Simulation summary

Crystal	System	Functional	Remark	BE(Ir 4f7/2) relative to the Fermi edge with single-line experimental calibration [eV]	Ir 4f7/2 relative binding energy (substrate line set to zero) [eV]	Ir 4f7/2 core-level shift excluding final-state screening, relative to the same line of the substrate [eV]	Final-state (screening) contribution to the Ir 4f7/2 binding energy shift from the substrate line [eV]
clean Ir(111)	surface Ir atom (bonded to 9 Ir, and to C of the adsorbate; level with the adsorbate-free surface's top heavy atom) beside the adsorbed product of the step C5H5* → C5H4* + H* (earlier: Cp is adsorbed alone), at a coverage of 0.98/nm²	r²SCAN ΔSCF on r²SCAN+rVV10 geometries	its lab check passed, but had no case like this; the product may have lower forms	60.62	-0.19	-0.32	0.13